{"compound": "Hf₂Ni/6H-SiC (000-1) Schottky junction", "method": "r2SCAN with HSE06 band edges", "remark": "this method failed its lab check", "n-type barrier height [eV]": 1.56, "p-type barrier height [eV]": 1.35}
{"compound": "IrGe/6H-SiC (0001) Schottky junction", "method": "r2SCAN with HSE06 band edges", "remark": "this method failed its lab check", "n-type barrier height [eV]": 1.45, "p-type barrier height [eV]": 1.46}